Calculated properties

crystal, system, theory, remark, ¹⁷O quadrupole coupling constant (C_Q) [MHz]
amorphous InGaZnO4 (cooled at 270 K/ps), "O atom (bonded to 2 In, 1 Ga and 1 Zn; to 2 In and 1 Ga without the defect; 3.86 Å from the defect) at an O vacancy holding two H (charge +2; as one H on metal and a hydroxyl; the missing O was bonded to 3 Zn; nearest metals Zn at 1.8 Å, Zn at 2.2 Å, Zn at 2.5 Å, Zn at 3.2 Å and In at 3.7 Å)", HSE06 on r²SCAN geometries, such values missed their lab check; a learned potential made the glass, -2.04